Computed values

compound  case  method  remark  p-projected spin magnetization within the atom's PAW sphere [electrons]
m-ZrO₂  Pt_Zr, charge +2, spin 1, about C1 symmetry, nucleus: O with 1 Pt at 1.98 Å and 3 Zr at 2.24 to 2.45 Å, 2.94 Å from the atom with the most spin  HSE  a lower, rearranged state exists  0.110